We ran DFT (r2SCAN) on the (121) face of YScS3 (space group Pnma, No. 62) (top layer S, then 2 S) and found that its E_surf is 0.81 J m⁻².

When the (10-10) face of YbCuPb (space group P63/mmc, No. 194) (top layer a half layer of Yb, then CuPb) is calculated with DFT (r2SCAN), the outward relaxation of surface Yb atoms relative to the slab center is -0.50 Å.

We ran r2SCAN+rVV10 with HSE06 band edges on As on S's site in HfS3 (space group P21/m) (site 2e at 0.03 0.25 0.83) and found that its no. of unpaired e⁻ (charge +3) is 0.00, its no. of unpaired e⁻ (charge +2) is 1, its no. of unpaired e⁻ (charge +1) is 0.00, its no. of unpaired e⁻ (charge 0) is 1 and its no. of unpaired e⁻ (charge -1) is 0.00.

We ran DFT (r2SCAN) on the (110) face of Sm2SCl4 (space group C2/c, No. 15) (top layer Cl, then SmCl2, from the bulk band edges) (remark: 4f levels left out) and found that its E_vac − E_VBM is 6.66 eV.